Within r²SCAN, the H interstitial next to Sc substituting for Si in 4H-SiC (4H polytype, charge -2, Cs symmetry, atom: the defect's H, with 3 Si, 1 Sc and 3 C as neighbours) is found to have a largest wavenumber from the one-atom partial Hessian (rest of the lattice frozen) of 1677 1/cm, an Einstein wavenumber along the intermediate principal axis (all other atoms fixed) of 1295 1/cm and a ν̃_E (softest axis, all other atoms fixed) of 1240 1/cm. Within HSE06 at r2SCAN's lattice, an O vacancy defect next to Si substituting for Hf in m-HfO₂ (charge -1, at a 3-fold site of O, C1 symmetry, atom: the defect's Si, with 2 O and 1 Hf as neighbours) is found to have a largest wavenumber from the one-atom partial Hessian (rest of the lattice frozen) of 482 1/cm. Within r²SCAN, a native O interstitial next to As substituting for Si in alpha-quartz SiO₂ (P3₂21, no. 154) (charge +1, C1 symmetry, atom: the defect's O, with 1 O and 1 As as neighbours) is found to have a largest wavenumber from the one-atom partial Hessian (rest of the lattice frozen) of 758 1/cm, an Einstein wavenumber along the intermediate principal axis (all other atoms fixed) of 630 1/cm and a ν̃_E (softest axis, all other atoms fixed) of 250 1/cm. The O interstitial next to O substituting for N in β-Si₃N₄ (charge -1, Cs symmetry, atom: the defect's O with the longer distance to its nearest Si, with 2 Si as neighbours) was studied in r²SCAN (remark: the structure may be metastable in r2SCAN), where its largest wavenumber from the one-atom partial Hessian (rest of the lattice frozen) equals 874 1/cm, its Einstein wavenumber along the intermediate principal axis (all other atoms fixed) equals 521 1/cm and its ν̃_E (softest axis, all other atoms fixed) equals 363 1/cm. La on Al's site next to interstitial H in alpha-Al2O3 (R-3c) (charge +1, C1 symmetry, atom: the defect's H, with 1 O as neighbours) was studied in r²SCAN, where its largest wavenumber from the one-atom partial Hessian (rest of the lattice frozen) equals 3275 1/cm, its Einstein wavenumber along the intermediate principal axis (all other atoms fixed) equals 1185 1/cm and its ν̃_E (softest axis, all other atoms fixed) equals 667 1/cm. Within r²SCAN, F substituting for O next to F substituting for O in sinoite (Si₂N₂O) (charge 0, C1 symmetry, atom: the defect's F with the shorter distance to its nearest Si, with 1 Si as neighbours) is found to have a largest wavenumber from the one-atom partial Hessian (rest of the lattice frozen) of 483 1/cm, an Einstein wavenumber along the intermediate principal axis (all other atoms fixed) of 278 1/cm and a ν̃_E (softest axis, all other atoms fixed) of 209 1/cm. Substitutional Se next to substitutional N in diamond cubic Si (charge 0, C3v symmetry, atom: the defect's N, with 3 Si as neighbours) was studied in r²SCAN (remark: a nearby empty level may soften the modes too much), where its largest wavenumber from the one-atom partial Hessian (rest of the lattice frozen) equals 611 1/cm, its Einstein wavenumber along the intermediate principal axis (all other atoms fixed) equals 604 1/cm and its ν̃_E (softest axis, all other atoms fixed) equals 346 1/cm.